Simulation summary

Crystal	System	Functional	Remark	Ionization potential [eV]
HfSe2	2D form	DFT (PBE)	-	6.47
CuI	2D form, uniaxially strained in-plane by +3%, normal to a shortest lattice vector, remaining dimensions unchanged	HSEsol	-	5.80
AlOCl	sheet, on the lattice of FeOCl	DFT (PBEsol)	-	7.98
MoS2	2D form	DFT-LDA	-	6.10
PtPdSe2S2	2D form, +1.5% uniaxial strain along the shortest lattice vector	HSE06@PBE	doubtful	6.39
BiSb3Se2Te4	2D form, strained +1% along both in-plane axes	DFT (PBE)	-	5.18
ordered WS0.5Se1.5	2D form	PBE+SOC	doubtful	5.15
CdPbO2	2D form, strained -2% along both in-plane axes	MS2	doubtful	4.05